[r2SCAN+rVV10] AlGeSe (R-3m) (remark: the crystal is unstable): energy to release solid Se = 1.72 eV per Se atom
[r2SCANh] rhombohedral Sr27Se20S6 (R-3m) (remark: the crystal is unstable): energy to release solid Se = 4.80 eV per Se atom
[r2SCAN meta-GGA] defect chalcopyrite HgAl2Se4 (I-4): energy to release solid Se = 0.77 eV per Se atom, first-step mass loss due to Se release = 13.8 %